First-principles data

[optB88-vdW] monoclinic GeSi3Ta2Ti2 in #6: density of states within about 0.4 eV of the Fermi level = 0.615 states/eV per atom
[HSE06@PBE] GaS, isolated sheet, parallel-stacked bilayer, S on top of S: computed band gap = 3.0 eV
[LAK] monoclinic Ge2STe in #8 (remark: doubtful): hole mass (harmonic mean over directions) = 0.056 m_e
[optB86b-vdW] SeTeW, isolated sheet, bilayer, 0° twist, Se at the hollow site (remark: doubtful): electron affinity = 3.4 eV
[PBE+D3(BJ)] GaSe, sheet, two layers, turned 180°, Se over Ga: binding energy of the two layers = 0.293 J/m²
[PBE+D3] IPZn2, isolated sheet, parallel-stacked bilayer, I on top of I (remark: doubtful): electron affinity = 3.7 eV
[PW91] orthorhombic HfS4Ti in #65 (remark: doubtful: it includes the strain energy of another functional's geometry): formation energy = -1.4 eV/atom
[PBE+D3(BJ)] hexagonal Br6CdCs2Mg in #187, m/n superlattice, m = 2, n = 2 (remark: doubtful: it includes the strain energy of another functional's geometry): formation energy = -1.7 eV/atom